Calculated properties

formula & case & method & remark & result \\
\hline
vitreous Ta3N5 & reaction Ta-N + H2 → Ta-H + H-N of one molecule with one Ta-N bond, at one 2.2 Å bond picked for a low transition state, with the attacked Ta bonded to 6 N, and the leaving N to 4 Ta at angles of 96°, 98° and 160° to the bond, in the product & r2SCAN+rVV10 & a learned potential made the glass; other bonds change too; the attacked bond doesn't fully break & Bader charge of the attacked Ta 2.55 e; Bader charge of the leaving N -1.52 e; Bader charge of the molecule's attacking H -0.45 e; Bader charge of the transferred H 0.45 e \\
vitreous Ta2O5 & reaction Ta-O + HBr → Ta-Br + H-O of one molecule with one Ta-O bond, prior to gas exposure, at one typical 1.93 Å bond between the Ta to be attacked (bound to 5 O) and the leaving O (bound to 2 Ta, bond angle 135°) & r2SCAN+rVV10 & a learned potential made the glass & Bader charge of the attacked Ta 2.91 e; Bader charge of the leaving O -1.18 e \\